Calculated properties

Formula; Symmetry; Theory; Result
Pd5Ge; C2/m; r2SCAN; ρ × λ (worst axis) 17.4 ×10⁻¹⁶ Ω m²
CaMgAgSn2; I-4m2; r2SCAN; ρ × λ (worst axis) 33.9 ×10⁻¹⁶ Ω m²
RbNiRhBr6; P312; r2SCAN+U+rVV10; "mh (∥ ab) 16 mₑ; hole effective mass along c 7.8 mₑ"
TiFeAl₅ intermetallic; P4/mmm; r2SCAN; "imaginary dielectric function ε2 (interband only) at 3 eV 15; imaginary dielectric function ε2 (interband only) at 5 eV 14"